## silicon carbide (SiC) (space group F$\bar{4}$3m), Sc_Si at the C-core Lomer edge dislocation, Burgers vector 1/2⟨110⟩, line along ⟨110⟩, glide plane (001), core structure: 5/7 ring, one defect per 12.3 Å of line
HSE06 on r2SCAN geometries results
remark: not checked against measurements; the crystal between the cell's cores is strongly sheared
most stable charge state at the dislocation core with the Fermi level at mid-gap: -1 e
equilibrium charge state q in the bulk for E$_{F}$ = E$_{VBM}$ + E$_{g}$/2: -1 e
bulk defect level (0/-1) above E$_{v}$: 0.57 eV